DFT results

| Formula | Space group | Case | Functional | Remark | Result |
|---|---|---|---|---|---|
| orthorhombic BaAl₄O₇ | Pmn2₁, #31 | Ti_Al, crystallographic site 4b, atomic coordinates (0.12, 0.68, 0.48) | r²SCAN with HSE06 band edges | - | (+1/0) thermodynamic transition level above the valence band edge 4.93 eV; (+1/0) thermodynamic transition level below the conduction band edge 1.13 eV; (0/-1) thermodynamic transition level above the valence band edge 5.90 eV; (0/-1) thermodynamic transition level below the conduction band edge 0.16 eV |
| AgInSeS | I212121 | S vacancy | hybrid DFT (HSE06) | further charges may be stable | (+2/0) thermodynamic transition level above the valence band edge 0.44 eV; (+2/0) thermodynamic transition level below the conduction band edge 0.79 eV |
| calcium metagermanate wollastonite | P-1, #2 | N_O, Wyckoff site 2i, x = 0.26, y = 0.32, z = 0.27 | hybrid DFT (HSE06) | - | (+3/+2) thermodynamic transition level above the valence band edge 0.38 eV; (+3/+2) thermodynamic transition level below the conduction band edge 5.11 eV; (0/-1) thermodynamic transition level above the valence band edge 2.81 eV; (0/-1) thermodynamic transition level below the conduction band edge 2.68 eV |
| BiSbTe3 | R3m | interstitial H | hybrid DFT (HSE06) | - | (+1/0) thermodynamic transition level above the valence band edge 0.64 eV; (+1/0) thermodynamic transition level below the conduction band edge 0.00 eV |